[HSE06 on r²SCAN geometries] low-density amorphous InGaZnO4 (5.53 g/cm³), O atom (bonded to 2 In and 1 Ga; 3.09 Å from the defect) at interstitial H (charge +1; as a hydroxyl; nearest metals Ga at 2.3 Å, In at 2.8 Å, In at 2.9 Å, In at 3.2 Å and In at 3.3 Å) (remark: such values missed their lab check; a learned potential made the glass; the sign means little, as η is near 1): quadrupole coupling C_Q of ¹⁷O = 4.90 MHz